First-principles data

crystal  space group  experiment  theory  computed band gap E$_{g}$ [eV]
NiAs-type magnesium telluride  P6$_{3}$/mmc, #194  MgTe (phase not stated): band gap = 3.49 eV  HSE06  1.51